First-principles data

formula & case & functional & remark & result \\
\hline
reaction Rh(C2H4)2(Cp)* → Rh(C2H4)2* + (Cp)* on Rh(111) precovered with 10.2 O per nm² & periodic surface cell of 1.57 square nanometres & rev-vdW-DF2 & this method missed its lab check on clean surfaces' barriers; includes a transfer of charge that depends on the cell, and is probably overstated; the barrier may be too high, as the path starts above the reactants' lowest state; DFT didn't follow the whole path & barrier height from the adsorbed reactant to the transition state 1.47 eV \\
the reaction H2* → 2 H* on Si-terminated tetragonal WSi2(112) precovered with 12.1 Si per nm² & 1.24 nm² cell & rev-vdW-DF2 & this method missed its lab check on clean surfaces' barriers; the surface itself rearranges & barrier height from the adsorbed reactant to the transition state 0.95 eV; activation energy of the reverse reaction from the separately adsorbed products 1.40 eV; E$_{TS}$ − E(gas-phase reactant) 0.88 eV; E$_{TS}$(covered) − E$_{TS}$(clean), both relative to the gas phase 0.30 eV \\
the reaction RuCl2(CO)3* → RuCl2(CO)2* + CO* on Ru(0001) precovered with 3.9 C2H5 per nm² & 1.02 nm² cell & r²SCAN+rVV10//rev-vdW-DF2 & the same calculation in rev-vdW-DF2 missed its lab check on clean surfaces' barriers & barrier height from the adsorbed reactant to the transition state 0.36 eV; E$_{TS}$ − E(gas-phase reactant) -4.37 eV; E$_{TS}$(covered) − E$_{TS}$(clean), both relative to the gas phase 0.85 eV \\
reaction Al(iPr-amd)I* → Al(iPr-amd)* + I* on Al-terminated Ni2Al3(10-11) & iPr-amd: N,N'-diisopropylacetamidinate & optB88-vdW//rev-vdW-DF2 & the same calculation in rev-vdW-DF2 missed its lab check & barrier height from the adsorbed reactant to the transition state 0.52 eV \\
hfac loss from BOC(CF$_3$)(CHC(CF$_3$)(O))* to give B* and hfac* on Ir(100) & hfac: hexafluoroacetylacetonate & RPBE//rev-vdW-DF2 & - & barrier height from the adsorbed reactant to the transition state 1.06 eV \\
AlH(CH$_3$)$_2$* fragmentation step giving AlH(CH$_3$)* + CH$_3$* on a RuAl(110) slab with an Al/Ru mixed termination & - & rev-vdW-DF2 & this method missed its lab check; it probably has a faster way to split; the saddle is mainly another motion than the bond's breaking & barrier height from the adsorbed reactant to the transition state 0.06 eV; E$_{TS}$ − E(gas-phase reactant) -2.75 eV \\
reaction Al(CH3)2(Cp)* → Al(CH3)2* + (Cp)* on Al/Cu-terminated η2-CuAl(001) (axes b < c < a) & - & optB88-vdW//rev-vdW-DF2 & the same calculation in rev-vdW-DF2 missed its lab check & barrier height from the adsorbed reactant to the transition state 0.08 eV; E$_{TS}$ − E(gas-phase reactant) -1.55 eV \\
Si$_2$Cl$_6$* → 2 SiCl$_3$* on mixed Ni/Si-terminated NiSi(111) with 1.7 CH$_2$CHCH$_2$/nm² preadsorbed & periodic surface cell of 1.16 square nanometres & RPBE//rev-vdW-DF2 & the layer rearranges into a higher form than its reference, and a lower one may exist; DFT didn't follow the whole path; the reactant is unbound in this method, so this means little & barrier height from the adsorbed reactant to the transition state 2.14 eV \\
the reaction Rh(CH2CHCH2)(CO)2* → Rh(CO)2* + CH2CHCH2* on Si-terminated MnP-type RhSi(011) (axes b < a < c) precovered with 7.6 Cl per nm² & 1.58 nm² cell & r²SCAN+rVV10//rev-vdW-DF2 & the same calculation in rev-vdW-DF2 missed its lab check on clean surfaces' barriers; the layer rearranges into a higher form than its reference, and a lower one may exist; the barrier may be too high, as the path starts above the reactants' lowest state & barrier height from the adsorbed reactant to the transition state 0.72 eV \\
step SiCl$_2$N(CH$_3$)$_2$* → N(CH$_3$)$_2$* + SiCl$_2$* on the tetragonal polymorph of MoSi$_2$, (110) facet, Mo/Si-terminated & - & rev-vdW-DF2 & this method missed its lab check & barrier height from the adsorbed reactant to the transition state 0.95 eV \\
reaction Pt(CO)* → Pt* + CO* on Si-terminated PtSi(011) (axes b < a < c) precovered with 5.1 Cl per nm² & periodic surface cell of 1.58 square nanometres & optB88-vdW//rev-vdW-DF2 & the same calculation in rev-vdW-DF2 missed its lab check on clean surfaces' barriers; the surface itself rearranges & barrier height from the adsorbed reactant to the transition state 1.38 eV; activation energy of the reverse reaction from the separately adsorbed products 0.00 eV; E$_{TS}$(covered) − E$_{TS}$(clean), both relative to the gas phase 0.45 eV \\
reaction AlH2(hfac)* → AlH(hfac)* + H* on Al/Cu-terminated θ-CuAl2(101) & hfac: hexafluoroacetylacetonate & RPBE//rev-vdW-DF2 & the barrier may be too low, as DFT didn't follow the whole path & barrier height from the adsorbed reactant to the transition state 0.40 eV; E$_{TS}$ − E(gas-phase reactant) 0.11 eV \\